DFT results

Within r2SCAN+D3(BJ), Te substituting for Br in a sheet of Sr2SeBr2 (1 in 14) is found to have a theoretical widest gap near the Fermi level of 2.712 eV and a theoretical gap between filled and empty levels of 0.709 eV. Within BLYP, aluminum substituting for cadmium (site 1 of 6) in Cd₆MgTe₇ (R3m) (1-in-18 replacement) is found to have a theoretical widest gap near the Fermi level of 0.491 eV and a theoretical gap between filled and empty levels of 0.000 eV.